DFT results

Sc3Co7Zn2 (space group R-3m, no. 166)
functional: r2SCAN
density of states at the Fermi level: 0.66 per eV per atom